DFT results

DFT-PBEsol predicts that a neutral Cu vacancy in CuK2RbCs2Sb2 (R-3m, #166) (periodic cell with 32 atoms) has a net spin magnetic moment per cell of 0.997 μB and a highest spin magnetic moment among all atomic sites of 0.237 μB.
PET-OMat-S (machine-learned potential) predicts that LaCoC (P2<sub>1</sub>/c, monoclinic) has a heat of formation of -0.26 eV per atom.
DFT-HSE06 predicts that a neutral Sr vacancy (next to 3 Ag and 2 Pd) in Sr7Pd2Ag2 (Imm2) (33-atom cell, from the pure elements) (remark: doubtful: it includes the strain energy of another functional's geometry) has a formation energy E<sub>f</sub> of 1.08 eV.
r2SCAN+SOC predicts that Hf<sub>6</sub>Zn<sub>5</sub>CoN<sub>2</sub> (Ima2, orthorhombic) (intermediate pair) (remark: doubtful: the average over energy may be far from the value at the Fermi level itself, and can even change the other way) has a DOS within ~0.4 eV of E<sub>F</sub> of 0.526 states/eV per atom.